Computed values

Calculations on Ga7Rh8TiF48 (space group #148) with r2SCAN0 yield a computed bandgap of 3.15 eV.
Calculations on magnesium chromate (MgCrO4) (space group #63) with HSE06 yield a computed bandgap of 3.79 eV.
With r²SCAN, we obtain for Ba2Zn(PO4)2 (space group #14) a computed bandgap of 5.22 eV.
With G0W0 with spin-orbit coupling, we obtain for MgSnAsP (space group #9) a computed bandgap of 1.78 eV.
With r²SCAN, we obtain for Sc15PdGe32 (space group #8) a computed bandgap of 0.00 eV.
With HSE06, we obtain for CdGaSbSe (space group R3m) a computed bandgap of 0.97 eV.
With r²SCAN, we obtain for Ga3SiCN3 (space group P3m1) a computed bandgap of 2.66 eV.
With HSE06, we obtain for CsAgO (space group #139) a computed bandgap of 2.72 eV.
With HSE06, we obtain for NdBi2TiNbO9 (space group #4) (remark: 4f levels left out) a computed bandgap of 3.89 eV.
With HSE06, we obtain for AgHg2GaTe4 (space group #121) a computed bandgap of 0.60 eV.
Calculations on Na5Hf2F13 (space group #12) with HSE06 yield a computed bandgap of 9.02 eV.
Calculations on MgGa2Se2S2 (space group #166) with HSE06+D3 yield a computed bandgap of 2.51 eV.
With r2SCANh, we obtain for Ca7CdIn16O32 (space group #215) a computed bandgap of 3.31 eV.
With HSE06, we obtain for olivine-type Mg2SiSe4 a computed bandgap of 3.07 eV.
With PBE0, we obtain for ScMoO4 (space group #60) a computed bandgap of 2.21 eV.
With HSE06, we obtain for SrAu2O4 (space group #88) a computed bandgap of 3.26 eV.